Calculated properties

Within LDA, rock-salt ScSe ((110) biaxial strain, ε_∥ = +1.5%, ε_⊥ = 0) is found to have a lowest zone-centre optic mode frequency (negative when imaginary) of 234.2 cm-1.

ZnNiP (space group P4/nmm) was studied in PBEsol, where its lowest zone-centre optic mode frequency (negative when imaginary) equals 96.19 cm-1, its phonon-induced electrical resistivity parallel to the basal plane at 300 K equals 16.70 μΩ·cm, its 300 K lattice-scattering resistivity along c equals 21.41 μΩ·cm, its λ equals 0.362 and its electron mean free path at 300 K equals 6.461 nm.

Within r2SCAN, MgPt2In (space group P4/mmm) is found to have a lowest zone-centre optic mode frequency (negative when imaginary) of 90.25 cm-1.

Within MACE-MPA-0 (machine-learned potential), rhombohedral Pb6CdSTe6 (space group R3m, rhombohedral) is found to have a lowest zone-centre optic mode frequency (negative when imaginary) of 15.88 cm-1.

Within MACE-MPA-0 (machine-learned potential), orthorhombic Ti4Mo3Ir (space group Pmmm, orthorhombic) is found to have a lowest zone-centre optic mode frequency (negative when imaginary) of 76.01 cm-1.

tetragonal Ag2Au (space group I4/mmm, tetragonal) ((001) biaxial strain, ε_∥ = +3%, ε_⊥ = 0) was studied in r2SCAN, where its lowest zone-centre optic mode frequency (negative when imaginary) equals 70.15 cm-1.

K2Li2ThS4 (space group C2/m) was studied in SevenNet-l3i5 (machine-learned potential), where its lowest zone-centre optic mode frequency (negative when imaginary) equals 58.70 cm-1.

Within r2SCAN, tetragonal La4Ag3Zn (space group P4/mmm, tetragonal) (P = 4 GPa) is found to have a lowest zone-centre optic mode frequency (negative when imaginary) of 40.86 cm-1.

trigonal SnGe2STe2 (space group P3m1, trigonal) (P = 2 GPa) was studied in r2SCAN, where its lowest zone-centre optic mode frequency (negative when imaginary) equals 56.26 cm-1, its lattice thermal conductivity at 300 K, averaged over x, y and z equals 1.962 W m⁻¹ K⁻¹, its basal-plane (⊥ c) lattice thermal conductivity at T = 300 K equals 2.313 W m⁻¹ K⁻¹, its lattice thermal conductivity κ_L along c at 300 K equals 1.262 W m⁻¹ K⁻¹ and its direction-averaged lattice contribution to the thermal conductivity at 300 K with every element isotopically pure equals 1.987 W m⁻¹ K⁻¹.

Within PBEsol, rhombohedral Li2TlPBr6 (space group R-3, rhombohedral) is found to have a lowest zone-centre optic mode frequency (negative when imaginary) of 33.30 cm-1, an average high-frequency dielectric constant of 4.880 and a polarization-averaged long-wavelength refractive index of 2.209.

monoclinic Cd3In2GaP3Se3 (space group Cm, monoclinic) (P = 1 GPa) was studied in MACE-MPA-0+D3(BJ) (machine-learned potential), where its lowest zone-centre optic mode frequency (negative when imaginary) equals 41.53 cm-1.

BaSbAsO6 (space group P312) (at 8 GPa) was studied in SevenNet-l3i5+D3(BJ) (machine-learned potential), where its lowest zone-centre optic mode frequency (negative when imaginary) equals 113.3 cm-1.

Within SevenNet-l3i5 (machine-learned potential), rhombohedral Ti2GaS (space group R3m, rhombohedral) is found to have a lowest zone-centre optic mode frequency (negative when imaginary) of 125.2 cm-1.

monoclinic ordered TiI0.5Cl0.5Br2 (space group Pm, monoclinic) (in the unit cell of Zr2IClBr4) was studied in r²SCAN+D3(BJ), where its lowest zone-centre optic mode frequency (negative when imaginary) equals 31.45 cm-1.

Within MACE-MPA-0 (machine-learned potential), orthorhombic CsCoS2 (space group Immm, orthorhombic) (remark: doubtful: it relaxed to a cell whose proportions differ from the given one's by over 8%) is found to have a lowest zone-centre optic mode frequency (negative when imaginary) of 21.75 cm-1.

Within HSE06, scheelite-type CaWO4 is found to have a lowest zone-centre optic mode frequency (negative when imaginary) of 84.83 cm-1.

Within PET-OMat-S (machine-learned potential), La4O (space group Pm-3m) (-1.6% biaxial strain in the (110) plane) is found to have a lowest zone-centre optic mode frequency (negative when imaginary) of 70.96 cm-1.

Within LDA, pyrite-type PbO2 (space group Pa-3, cubic) (shear strain of +4.5% between the [110] and [001] directions) is found to have a lowest zone-centre optic mode frequency (negative when imaginary) of 21.04 cm-1.

rhombohedral CdTlPSe (space group R3m, rhombohedral) was studied in GAM, where its lowest zone-centre optic mode frequency (negative when imaginary) equals 37.18 cm-1.

monoclinic La3Y3Bi3Te2Se (space group Cm, monoclinic) (P = 4 GPa) was studied in PET-MAD-S 1.6 (machine-learned potential), where its lowest zone-centre optic mode frequency (negative when imaginary) equals 40.24 cm-1.

trigonal ordered Zr0.5Ti0.5SnC2 (space group P3m1, trigonal) was studied in PET-OMat-S (machine-learned potential), where its lowest zone-centre optic mode frequency (negative when imaginary) equals 54.85 cm-1.

monoclinic ordered Na0.5Li1.5BF5 (space group C2/m, monoclinic) (ε_biax = -0.5% in the (001) plane) was studied in PET-OMat-S (machine-learned potential), where its lowest zone-centre optic mode frequency (negative when imaginary) equals -111.1 cm-1.

Within PBEsol, SnZrSe4 (space group I-4) is found to have a lowest zone-centre optic mode frequency (negative when imaginary) of 36.73 cm-1.

Within PET-MAD-S 1.6 (machine-learned potential), tetragonal Ti2Ru3IrAl2 (space group I-4m2, tetragonal) is found to have a lowest zone-centre optic mode frequency (negative when imaginary) of 133.9 cm-1.